{"compound": "elpasolite-type K2LiFeF6", "space_group": "No. 225", "system": "point defect Br_F, 1 in 24", "method": "PBEsol+U", "net spin moment of the cell [μB]": 20, "largest spin moment on one atom [μB]": 4.273}
{"compound": "K2MgH4Cr2O10", "space_group": "No. 2", "system": "point defect Cl_O (site 2 of 5), 1 in 20", "method": "PBEsol+U", "net spin moment of the cell [μB]": 1, "largest spin moment on one atom [μB]": 0.973}
{"compound": "Ca4IrO6", "space_group": "No. 167", "system": "point defect Mg_Ca (6-fold site), 1 in 16", "method": "LDA", "net spin moment of the cell [μB]": 3.943, "largest spin moment on one atom [μB]": 0.542}
{"compound": "NbCoTe2", "space_group": "No. 156", "system": "neutral point defect Va_Nb, 36-atom cell", "method": "PBEsol", "remark": "doubtful: the moment doesn't fit the electron count, so bands are partly filled on this k-mesh", "net spin moment of the cell [μB]": 2.272, "largest spin moment on one atom [μB]": 0.913}
{"compound": "LiCu2TaSe4", "space_group": "No. 111", "system": "point defect As_Se, 1 in 16", "method": "LDA", "net spin moment of the cell [μB]": 0.931, "largest spin moment on one atom [μB]": 0.300}
{"compound": "Hf4S2Se5Te", "space_group": "No. 6", "system": "neutral point defect Va_Te, 48-atom cell", "method": "PBEsol", "remark": "doubtful", "net spin moment of the cell [μB]": 0.000}
{"compound": "MgY2S4", "space_group": "No. 36", "system": "neutral point defect Va_Y (6-fold site), 28-atom cell", "method": "PBEsol", "remark": "doubtful: the moment doesn't fit the electron count, so bands are partly filled on this k-mesh", "net spin moment of the cell [μB]": 0.714, "largest spin moment on one atom [μB]": 0.352}
{"compound": "HgCoC4N4Se4", "space_group": "No. 82", "system": "point defect B_C, 25% B", "method": "TASK", "net spin moment of the cell [μB]": 4.002, "largest spin moment on one atom [μB]": 2.886}